DFT results

r2SCAN+rVV10 run on clean Ge(001)-2×1, strained by −3.0% in its plane, neutral Si atom on Ge's site, 1.20 nm² cell finished: mean Si–host bond length with Si in the top atomic layer = 2.38 angstrom, average bond length between Si in the second atomic layer and its host neighbors = 2.41 angstrom, mean length of the Si atom's bonds to the host (in the third atomic layer (between the dimer rows)) = 2.39 Å, mean length of the Si atom's bonds to the host (in the third atomic layer (under a dimer row)) = 2.38 Å, mean length of the Si atom's bonds to the host (in the fourth atomic layer (between the dimer rows)) = 2.40 Å, mean length of the Si atom's bonds to the host (in the fourth atomic layer (under a dimer row)) = 2.36 Å